Calculated properties

A (11-20) slab of Li2PbF6 (lithium hexafluoroplumbate(IV)) (space group P-31m) (10.1 Å film) was studied in hybrid DFT (HSE06), where its EA equals 6.91 eV.
Within r²SCAN+rVV10, an isolated sheet of 2H-tungsten(IV) telluride (space group P63/mmc) (4 layers) is found to have an EA of 3.76 eV.
The (010) surface of La2WO6 (space group Pmn21) (8.8 Å film) was studied in HISS+SOC, where its EA equals 2.62 eV.
Within DFT-LDA, a sheet of Mo2S2SeTe (remark: doubtful) is found to have an EA of 3.73 eV.
Within HSE06+D3, an isolated sheet of Sc2CF2 (space group P-3m1) (1 layer) is found to have an EA of 3.46 eV.
Within DFT (r2SCAN), a (100) slab of Sr2In2O5 (space group C2/m) (14.4 Å film) is found to have an EA of 2.26 eV.
A (010) slab of KCNSe (space group Pbcm) (10.0 Å film) was studied in HSE06@PBE, where its EA equals 1.62 eV.
Within HSEsol, a film with its surfaces parallel to the (001) planes of YScSb2 (about 8 Å thick ({110} on the underlying cubic axes), with P for the outermost Sb) is found to have an EA of 3.25 eV.
The (100) surface of CdHg3ZnSe5 (space group Imm2) (8.5 Å film) was studied in DFT (PBEsol), where its EA equals 4.61 eV.
A (001) slab of AlP (aluminum monophosphide) (space group P42/mnm) (15.6 Å film) was studied in DFT (r2SCAN), where its EA equals 3.68 eV.
A (100) slab of In5PAs2Sb2 (space group Imm2) (8.8 Å film) was studied in DFT (PBEsol), where its EA equals 3.95 eV.
An isolated sheet of BiSbTe3 (space group R3m) (1 layer) was studied in rev-vdW-DF2, where its EA equals 4.57 eV.
Cl substituting for Br (ClBr) in a sheet of CaOBr (1 in 8) was studied in DFT (r2SCAN) (remark: doubtful), where its EA equals 4.32 eV.
The (11-20) surface of Al4NP3 (space group R3m) (5.5 Å film) was studied in hybrid DFT (HSE06), where its EA equals 4.62 eV.
A (11-20) slab of CsPbTlBr6 (space group P312) (11.3 Å film) was studied in HSEsol+SOC, where its EA equals 4.62 eV.
Within MGGAC, a (110) slab of KBaSb (space group F-43m) (17.3 Å film) is found to have an EA of 1.61 eV.